RbTlSn2Cl6 (R3); DD-RSH-CAM+SOC; calculated minimum direct band gap 3.757 eV
Mg<sub>2</sub>Cd<sub>2</sub>SeS<sub>3</sub> (Pmm2); r2SCAN meta-GGA; harmonic average of the effective mass of holes over crystal directions 0.506 m₀; max. Γ phonon freq. (computed cell) 281.7 cm^-1; enthalpy of mixing ΔH<sub>mix</sub> from the Pmmn end members MgCdS<sub>2</sub> and MgCdSe<sub>2</sub> 12.90 meV per atom
Li<sub>2</sub>CuBi (Cmcm); DFT (PBEsol); frequency of the lowest Γ-point optical mode (negative values denote imaginary frequencies) 39.59 cm^-1
RbAuSeSO<sub>8</sub> (P1); r2SCAN+D4; one-third of the trace of the high-frequency dielectric tensor 3.162; n<sub>∞</sub> (orientational average) 1.778
SnGe<sub>2</sub>C (R3m), at 6 GPa; HSEsol; N(E) within ~0.2 eV of E<sub>F</sub> 0.015 states/eV per atom
Au<sub>8</sub>SF<sub>6</sub> (R-3); r2SCAN meta-GGA (remark: doubtful: two programs disagree under PBEsol); c-axis lattice parameter 9.852 angstrom; mean NN distance 2.164 angstrom
Sr<sub>6</sub>GeO<sub>8</sub> (Fm-3m); r2SCAN+D3(BJ)-ATM (remark: doubtful: it includes the strain energy of another functional's geometry); formation energy -2.8 eV/atom
SrAgGe3 (Fmm2); r2SCAN meta-GGA; mean atomic volume 22 Å³ per atom
YAuOSe (Cmme); HSE06 hybrid DFT (remark: doubtful); harmonic average of the effective mass of holes over crystal directions 0.299 m₀
TaMnCoAl (F-43m), at 3 GPa; mBJ; calculated band gap 0.6 eV
Pb<sub>6</sub>Se<sub>2</sub>S<sub>3</sub> (C2); HSE06 hybrid DFT; enthalpy of mixing ΔH<sub>mix</sub> from the C2/m end members Pb<sub>6</sub>S<sub>5</sub> and Pb<sub>6</sub>Se<sub>5</sub> 6.284 meV per atom
ZnRuGa (Pmmm); HSE06 hybrid DFT; transverse sound velocity v<sub>t</sub> of the polycrystalline aggregate 2.777 km/s; Debye temperature from elastic constants 361.1 K